LaCl$_{3}$(10-10) surface, ligand transfer Cl* + Hhfac → hfac* + HCl, which hands hfac to a top La atom (originally bonded to 8 Cl), 1.96 nm² cell by r2SCAN+rVV10 → zero-point correction to the activation barrier (from the adsorbed state) -0.11 eV, zero-point correction to the transition-state energy (relative to the separated reactants) -0.09 eV, zero-point correction to the adsorption energy before reaction 0.03 eV, zero-point correction to the reaction energy (from the separated reactants to the separated products) -0.13 eV